Computed values

the dissociation of adsorbed Mo(C₆H₆)(CO)₃ to adsorbed Mo(C₆H₆)(CO)₂ and CO on the Mo(110) surface with NH preadsorbed at a coverage of 9.1 nm⁻² (1.75 nm² surface supercell) was studied in RPBE//rev-vdW-DF2 (remark: the barrier may be too high, as the path starts above the reactants' lowest state; counts from the reactant's rearranged layer; the top may be too high, as its layer is in a higher form than the reactant's), where its energy of the transition state relative to the gas-phase reactant equals 0.61 eV and its energy of the transition state less that on the clean surface, both relative to the gas equals 2.73 eV.
Within optB88-vdW//rev-vdW-DF2, CH₃CH(CH₃)OH* → CH₃CH(CH₂)OH* + H* on Ir(111) with 2.5 Me-amd per nm² (1.61 nm² cell, Me-amd: N,N'-dimethylacetamidinate) (remark: the same calculation in rev-vdW-DF2 missed its lab check on clean surfaces' barriers; any barrier to entering the layer is left out) is found to have an energy of the transition state relative to the gas-phase reactant of 0.22 eV.
Within r2SCAN+rVV10//rev-vdW-DF2, Rh(acac)3* → Rh(CH₃C(O)CHC(CH₂)O)(acac)2* + H* on NH-modified Rh(211) (NH coverage 5.6 nm⁻²) (1.78 nm² cell, acac: acetylacetonate) (remark: the same calculation in rev-vdW-DF2 missed its lab check on clean surfaces' barriers; any barrier to entering the layer is left out; the slab's lower magnetic state isn't used) is found to have an energy of the transition state relative to the gas-phase reactant of -1.10 eV.
Within r2SCAN+rVV10//rev-vdW-DF2, decomposition of AlH₃(N(CH₃)₃)* to AlH₃* + N(CH₃)₃* on Ru(0001) with a preadsorbed F layer of 11.8 nm⁻² (1.02 nm² surface supercell) (remark: the same calculation in rev-vdW-DF2 missed its lab check on clean surfaces' barriers; any barrier to entering the layer is left out; only an estimate, as no saddle converged) is found to have an energy of the transition state relative to the gas-phase reactant of -1.32 eV.
dissociation of adsorbed Ti(CH₃)Cl₃ into adsorbed TiCl₃ and CH₃ on the Si-terminated (111) surface of C54 TiSi₂ carrying 10.3 Cl atoms per nm² (1.36 nm² surface supercell) was studied in rev-vdW-DF2 (remark: this method missed its lab check on clean surfaces' barriers; the layer has a lower arrangement that the search missed; the surface itself rearranges; counts from the reactant's rearranged layer; may include a further rebuilding of the surface), where its energy of the transition state relative to the gas-phase reactant equals 0.86 eV.